Calculated properties

| Formula | Space group | Theory | Result |
|---|---|---|---|
| RbFrSe2S2 | No. 12 | GGA-PBEsol | mean distance from Se to its nearest neighbour 2.198 Å; mean distance from S to its nearest neighbour 2.198 Å |
| Sb3GaSe2S2Te2 | No. 8 | rVV10 | mean distance from Se to its nearest neighbour 2.532 Å; mean distance from S to its nearest neighbour 2.500 Å |
| Mg2Se3S | No. 6 | r²SCAN | mean distance from Se to its nearest neighbour 2.327 Å; mean distance from S to its nearest neighbour 2.256 Å |
| Ba4SeS5 | No. 8 | r²SCAN | mean distance from Se to its nearest neighbour 2.320 Å; mean distance from S to its nearest neighbour 2.589 Å |
| ZrBa6Se5S3 | No. 42 | r²SCAN | mean distance from Se to its nearest neighbour 2.960 Å |
| ZnC4H4SeS3 | P1 | r²SCAN | mean distance from Se to its nearest neighbour 1.840 Å |
| Hf2Te5Se | No. 6 | r2SCAN+D3(BJ) | mean distance from Se to its nearest neighbour 2.607 Å; mean distance from Te to its nearest neighbour 2.815 Å |
| Ga2SeS4 | C2/m | r2SCAN+D3(BJ) | mean distance from Se to its nearest neighbour 2.540 Å; mean distance from S to its nearest neighbour 2.263 Å |